Y3RhIr2In3 in P-62m by r2SCAN => shear modulus of elasticity 37.9 GPa, elastic modulus (E) 102 GPa, Poisson ratio (ν) 0.35, mass density 9.59 g/cc, B 115 GPa, universal anisotropy index A^U 0.36
Ta6PtAl in Pm-3 by r2SCAN => shear modulus of elasticity 106 GPa, elastic modulus (E) 274 GPa, Poisson ratio (ν) 0.29, mass density 15.7 g/cc, B 216 GPa, universal anisotropy index A^U 0.28
Au5In in R32 by r2SCAN => shear modulus of elasticity 18.3 GPa, elastic modulus (E) 52.6 GPa, Poisson ratio (ν) 0.44, mass density 16.8 g/cc, B 137 GPa, universal anisotropy index A^U 0.27
Hf3Ni2Rh2As4 in Pm by r2SCAN => shear modulus of elasticity 63.7 GPa, elastic modulus (E) 168 GPa, Poisson ratio (ν) 0.32, mass density 10.6 g/cc, B 153 GPa, universal anisotropy index A^U 0.16
Gd2Au in Pnma by r2SCAN => shear modulus of elasticity 20.7 GPa, elastic modulus (E) 55.6 GPa, Poisson ratio (ν) 0.35, mass density 10.5 g/cc, B 59.7 GPa, universal anisotropy index A^U 0.68
CaScCu2Si2 in P-3m1 by r2SCAN => shear modulus of elasticity 54.1 GPa, elastic modulus (E) 133 GPa, Poisson ratio (ν) 0.23, mass density 4.22 g/cc, B 79.4 GPa, universal anisotropy index A^U 0.96
Sc2CrTeO8 in Cmmm by r2SCAN => shear modulus of elasticity 94.8 GPa, elastic modulus (E) 245 GPa, Poisson ratio (ν) 0.29, mass density 4.88 g/cc, B 192 GPa, universal anisotropy index A^U 2.3
Dy2Sn2O7 in Fd-3m by r2SCAN => shear modulus of elasticity 104 GPa, elastic modulus (E) 264 GPa, Poisson ratio (ν) 0.27, mass density 8.00 g/cc, B 190 GPa, universal anisotropy index A^U 0.02